When the gas-phase oxidative addition of NH₃ to PtCl₂(CO) to form PtH(NH₂)Cl₂(CO) is calculated with ωB97X-D3(BJ), the Hirshfeld charge on the Pt in the product is 0.49 e.